Computed values

compound & space group & functional & formation energy [eV per atom] & experiment \\
\hline
CsAgBi2O4 & C2/m & DFT (r2SCAN) & -1.13 & - \\
Bi$_2$Hg$_6$Te$_9$ & #8 & r²SCAN+D4 & -0.17 & - \\
Zr$_2$V$_3$Ni & #194 & DFT (r2SCAN) & -0.12 & - \\
Ti3InN & Pm-3m & DFT-PBE & -0.86 & - \\
Fe$_8$Rh$_3$Al & #99 & DFT (r2SCAN) & -0.29 & - \\
ZnSb6O13 & R3 & DFT (r2SCAN) & -1.46 & - \\
Pb$_2$GeSiO$_6$ & #11 & DFT (r2SCAN) & -1.97 & - \\
MgHg$_2$ & #62 & DFT (r2SCAN) & -0.12 & MgHg2 (I4/mmm): formation enthalpy = -60.5 kJ/mol (298 K, Knudsen effusion mass spectrometry) \\
α-Li$_7$VN$_4$ & - & DFT (r2SCAN) & -0.91 & - \\
α-quartz SiO2 & P3221 & DFT (r2SCAN) & -3.02 & formation enthalpy = -910.7 kJ/mol (alpha quartz, single crystal, 298.15 K) \\
LiYSF$_2$ & #38 & DFT (r2SCAN) & -3.23 & - \\
BaGe$_2$S$_5$ & #8 & r²SCAN+rVV10 & -0.97 & - \\